formula, space group, case, theory, remark, result
cubic Ti₆InBi, Pm3̄, -, DFT (PBEsol), without LO-TO splitting, highest Γ-point phonon frequency 308 cm⁻¹
orthorhombic B₅PN₂Sb₂, Imm2, -, r2SCAN meta-GGA, -, mean atomic volume 11.5 Å3/atom
rhombohedral IrCo₂PdGa₄, R3̄m, -, GAM, -, magnetic moment 0.23 μ_B/atom
tetragonal Ba₂Cu₂PSbF₂, P4mm, in the Ba₂Cu₂AsSbF₂ lattice, PBEsol+U, -, DOS near EF (about ±0.2 eV) 0.358 states/eV per atom
tetragonal CTe₂, P4₂/mnm, at p = 2 GPa, HSE06 hybrid DFT, -, calculated band gap 0.76 eV
ZnSi5, Cmmm, -, DFT (PBEsol), without LO-TO splitting, highest Γ-point phonon frequency 277 cm⁻¹
monoclinic Rb₂K₂AuBr₂Cl, P2/m, -, vdW-DF3-opt2, -, calculated min. direct gap 3.238 eV
SrNiMnGe2, I-4m2, -1% biaxial strain in the (110) plane, DFT (PBEsol), -, lattice parameter a 4.130 Å; unit-cell parameter c 10.40 Å; density 6.490 g/cc; average distance from each atom to its closest neighbor 2.559 Å; smallest first-neighbour distance of germanium 2.397 Å; longest Ge bond length in the first coordination shell 2.397 Å
orthorhombic Cd₄Hg₄Se₇Te, Pmm2, -, Stillinger-Weber (force field), -, lowest ω_opt(Γ) (< 0 if imaginary) 44.42 cm⁻¹
CaAuAs, P63mc, -, SevenNet-l3i5 (machine-learned potential), -, lowest ω_opt(Γ) (< 0 if imaginary) 38.99 cm⁻¹
Ba2CoZnO2S2, P3m1, +3.6% biaxial strain in the (0001) plane, r2SCAN meta-GGA, -, calculated band gap 1.48 eV
rhombohedral Co₃PtCu, R3m, at p = 10 GPa, mTASK, -, DOS near EF (about ±0.2 eV) 0.583 states/eV per atom; spin polarisation in the vicinity of the Fermi level -57.68 %; maximum local spin moment 2.134 μ_B